Calculated properties

Task: estimate the r²SCAN result for a rhenium-for-zinc substitution (site 2 of 4) in 8H-ZnS in No. 186 (1 in 24).
Answer: substitution energy E_sub 4.83 eV

Q: What does r2SCAN+SOC give for a (100)-oriented surface of ZrIn₂Ga in No. 139 (4.1 Å film) (remark: doubtful: it includes the strain energy of another functional's geometry)?
A: The surface energy per unit area is 1.31 J/m2.